{"formula": "bare Mo(110) versus methylated amorphous SiO₂ (a model of SiOCH), with 2.8 Si-CH₃ and 1.4 OH per nm²", "case": "initial uptake of bis(ethylcyclopentadienyl)ruthenium after the inhibitor aniline (100 Pa; a layer with a one-molecule gap in each cell wherever it stays), p_precursor = 10 Pa", "xc": "transition-state theory on optB88-vdW//r²SCAN+rVV10 (no better than guessing on published processes)", "remark": "r2SCAN+rVV10 missed its lab check on sticking probabilities; first steps on ideal surfaces, not a film's selectivity; one patch of a glass that a learned potential made; the limits are for a further step that takes 1 s or no time; the slab may have a lower form; this approach missed its lab check on selectivity; uptake on SiOCH is rough", "lower estimate of log10 of the relative uptake rate, Mo(110) vs. SiOCH, at T = 150 °C": 14.4, "upper limit of log10 of the uptake rate on Mo(110) over that on SiOCH at 150 °C": 18.1}